| Formula | Case | Method | Remark | Result |
|---|---|---|---|---|
| c-[C(CH)CCCCH(O)]* → CHC(C)CH(O)CC* on Ir(100) | - | optB88-vdW//rev-vdW-DF2 | the same calculation in rev-vdW-DF2 missed its lab check | activation energy (Ea) relative to the adsorbed reactant state 0.76 eV |
| the reaction Rh(CH2CHCHCH2)(Cp)* → Rh(Cp)* + CH2CHCHCH2* on Rh(111) precovered with 10.2 O per nm² | 1.57 nm² cell | optB88-vdW//rev-vdW-DF2 | the same calculation in rev-vdW-DF2 missed its lab check on clean surfaces' barriers; an adsorbate's ring lies on the surface, and has nearly left its metal; DFT didn't follow the whole path | activation energy (Ea) relative to the adsorbed reactant state 0.76 eV |
| HCOOH(a) → CHOH(a) + O(a) on Ru(0001) precovered with 1.3 2,3-dimethylbutadiene/nm² | 1.59 nm² cell, dmbd: 2,3-dimethylbutadiene | rev-vdW-DF2 | this method missed its lab check on clean surfaces' barriers | activation energy (Ea) relative to the adsorbed reactant state 0.66 eV |
| the reaction HCOOH* → HCOO* + H* on Mo(110) precovered with 2.7 CH2CHCH2 per nm² | 1.12 nm² cell | RPBE//rev-vdW-DF2 | further bonds break past the saddle | activation energy (Ea) relative to the adsorbed reactant state 0.41 eV; transition-state energy relative to that on the clean surface, both referenced to the gas phase 0.15 eV |